First-principles data

* Ni3In (space group P63/mmc), Na substituting for In, 1 in 6: GGA-PBEsol (remark: doubtful) total spin moment ms of the cell 4.514 μB
* La5Ru3Ga2 (space group I213), neutral La vacancy (16-fold site), 40-atom cell: HSE calculated E_gap (HOMO-LUMO) 0.000 eV